Calculated properties

[r²SCAN+rVV10] bare TiN(100), reaction [C6H6N]* + TiI4 → I* + [C6H6N]TiI3* at a full inhibitor layer of aniline (bound by aniline → C6H6N* + ½ H2; 4.5 per nm²), less one molecule per cell,, 1.78 nm² cell: reacting Ti-N distance at the transition state = 3.48 Å, reacting I-Ti distance at the transition state (shorter of two) = 2.66 Å, reacting I-Ti distance at the transition state (longer of two) = 3.47 Å